First-principles data

[DFT (r2SCAN)] tetragonal TiRh2Pt5BeSi [I4mm], (100) surface: γ_surf = 2.3 J m-2
[r²SCAN+rVV10] tetragonal BaO2 [I4/mmm], (001) surface: γ_surf = 0.5 J m-2
[r²SCAN+rVV10] trigonal LuMg2S3 [P-3m1], (10-11) surface: γ_surf = 0.8 J m-2
[DFT (r2SCAN)] zinc blende indium antimonide, (311) surface: γ_surf = 0.5 J m-2
[DFT (r2SCAN)] Ag3Au3Ge10P12 [R3m], (40-41) surface (remark: may be polar): γ_surf = 0.9 J m-2
[DFT (r2SCAN)] Sc2ZrNb2Sn2H8 [P4/mmm], (001) surface: γ_surf = 0.9 J m-2
[r²SCAN+rVV10] cubic Ag3VSe4 [P-43m], (311) surface (remark: may be polar): γ_surf = 0.5 J m-2
[r²SCAN+U] orthorhombic FePt2TaO8 [Immm], (301) surface: γ_surf = 1.5 J m-2
[r²SCAN+U+rVV10] MnCl2 [Fd-3m], (110) surface: γ_surf = 0.4 J m-2
[r²SCAN+rVV10] orthorhombic Fe2RuTe3Se3 [Pmn2_1], (011) surface, no spin (remark: may be polar): γ_surf = 1.3 J m-2
[r²SCAN+rVV10] tetragonal CsZnInAs2 [P4_2/mmc], (001) surface: γ_surf = 0.4 J m-2
[DFT-PBEsol] tetragonal Zr2N [P4_2/mnm], (221) surface: γ_surf = 2.3 J m-2
[DFT (r2SCAN)] orthorhombic GaSiPN4 [I2_12_12_1], (011) surface: γ_surf = 2.2 J m-2
[r²SCAN+rVV10] BaAu2SiTe4 [I222], (001) surface: γ_surf = 0.4 J m-2
[r²SCAN+rVV10] monoclinic Cs2BeGeTe4 [Cc], (11-2) surface (remark: may be polar): γ_surf = 0.3 J m-2
[DFT (r2SCAN)] tetragonal CuAlGeSiAs4 [I-4], (121) surface: γ_surf = 0.8 J m-2
[DFT (r2SCAN)] monoclinic NaFeS2 [C2/c], (130) surface: γ_surf = 0.2 J m-2
[DFT (r2SCAN)] Sn4Sb [C2/m], (20-1) surface (remark: perhaps lowered by a distortion): γ_surf = 0.4 J m-2
[r²SCAN+rVV10] MgZn4S5 [I-4], (130) surface: γ_surf = 0.8 J m-2
[r²SCAN+rVV10] FrPbAt3 [R-3c], (01-15) surface: γ_surf = 0.2 J m-2
[DFT (r2SCAN)] cubic Ru3RhSi4 [Im-3m], (110) surface: γ_surf = 1.1 J m-2
[DFT (r2SCAN)] CdSb2 [Pna21], (010) surface: γ_surf = 0.4 J m-2
[DFT (r2SCAN)] monoclinic Lu2Sc2SiBiTe2 [C2/m], (201) surface: γ_surf = 0.8 J m-2
[r²SCAN+rVV10] tetragonal AlSb (aluminum antimonide) [P-42_1m], (102) surface: γ_surf = 0.6 J m-2